Calculated properties

crystal	system	theory	remark	result
clean Si(001)-(2×1) surface	band of the Si-Si stretch of SiH bonded to two Cl and Si (mixed with the symmetric Si-Cl stretch of Cl bonded to Si; motion of the slab's own bonds; one mode per cell) at the reacting site after the step SiH2Cl2(g) → SiHCl2* + H* (at the two atoms of one dimer (bare Si and bare Si)), 2.4 nm² surface cell	rev-vdW-DF2	the product may have lower forms	mean length of the stretching bonds 2.329 Å
amorphous InGaZnO4 with a surface OH density of 6.9 nm⁻²	band of the Si-O stretch of O bonded to Ga and Si (mixed with the Ga-O stretch of O bonded to Ga and Si; one mode per cell) at the reacting site before the step O-H* + O-SiH3* → (O)2SiH2* + H2 (earlier: SiH3(NiPr2) binds at O-H and loses NiPr2 as HNiPr2), 1.2 nm² surface cell	r2SCAN+rVV10	one small patch, and a learned potential made the glass	mean length of the stretching bonds 1.620 Å; Cartesian force constant between the bond's two atoms (along the bond) 28.8 eV/Å²; share of the named motion in the band 61 %
Ru(0001) with 0.25 ML of O in hcp hollows, (2×2)	band of the Hf-O stretch of O bonded to Hf and two Ru (one mode per cell) at the reacting site after the step HfCl4 → HfCl3* + Cl*, 1.0 nm² surface cell	r2SCAN+rVV10	the product may have lower forms	mean length of the stretching bonds 1.937 Å; Cartesian force constant between the bond's two atoms (along the bond) 18.8 eV/Å²
(101)-oriented alpha-cristobalite SiO2 with 4.9 Q3 Si-OH surface sites per nm²	band of the O-H stretch of hydrogen-bonded OH bonded to Si (one mode per cell) at the reacting site after the step O-HfBr3* + H2S → O-HfBr2(SH)* + HBr (earlier: HfBr4 binds at O-H and loses Br as HBr), 1.6 nm² surface cell	PBEsol	the product may have lower forms	mean length of the stretching bonds 0.999 Å
uncovered (111) face of iridium	band of the symmetric Ru-C stretch of CH bonded to two C and Ru (one mode per cell) at the reacting site after the step RuCp2 → Ru(C5H5)* + C5H5*, 1.0 nm² surface cell	PBEsol	the product may have lower forms	mean length of the stretching bonds 2.218 Å
fluorinated MgO(111), with 13.1 bridging F per nm²	band of the antisymmetric Mg-F stretch of F bonded to three Mg (mixed with the Mg-F stretch of F bonded to three Mg; motion of the slab's own bonds; 15 modes per cell), 0.9 nm² surface cell	r2SCAN+rVV10	-	mean length of the stretching bonds 1.962 Å; Cartesian force constant between the bond's two atoms (along the bond) 4.8 eV/Å²
hydroxylated monoclinic HfO2(-111), with 2.3 terminal OH and 2.3 bridging OH per nm²	band of the Hf-O stretch of O bonded to Hf and Si (mixed with the skeletal bend at Si bonded to two C, N and O; one mode per cell) at the reacting site after the step O-H* + SiMe2(NMe2)2 → O-SiMe2(NMe2)* + HNMe2, 1.3 nm² cell	rev-vdW-DF2	the product may have lower forms	mean length of the stretching bonds 2.053 Å